the reaction WOCl4* + Si* → WOCl3* + SiCl* on Si-terminated tetragonal WSi2(112) precovered with 14.5 Si per nm² (1.24 nm² cell) was studied in RPBE//rev-vdW-DF2 (remark: the surface itself rearranges; the search may have missed a lower arrangement of the layer; the clean surface was searched harder than the layer; only an estimate, as no saddle converged), where its transition-state destabilisation relative to the clean surface, both energies referenced to the gas (positive = less stable) equals 0.74 eV.
Within optB88-vdW//rev-vdW-DF2, Si2Cl6* → 2 SiCl3* on Mo-precovered, Si-terminated Mo3Si(110) (17.7 Mo nm⁻²) (cell cross-section 1.35 nm^2) (remark: the same calculation in rev-vdW-DF2 missed its lab check on clean surfaces' barriers; only an estimate, as no saddle converged; a reactant or product has no intact minimum; the clean surface's value is doubtful; it binds differently on the clean surface) is found to have a transition-state destabilisation relative to the clean surface, both energies referenced to the gas (positive = less stable) of -1.04 eV.